Calculations on Al_La–v_O in hexagonal La2O3 [P-3m1, No. 164] (charge +1, spin 1/2, on the O site with 6 La at a mean 2.73 Å, about Cs symmetry, nucleus: La with 7 O at 2.38 to 2.70 Å, 6.15 Å from the atom with the most spin) with hybrid DFT (HSE06) (remark: the isotropic part lacks core polarization) yield an eigenvalue of the ¹³⁹La hyperfine interaction tensor with the smallest absolute value of 14.3 MHz, a lanthanum-139 principal hyperfine constant A_2 (second largest in magnitude) of 14.4 MHz and a largest-magnitude principal value of the ¹³⁹La hyperfine tensor of 15.1 MHz.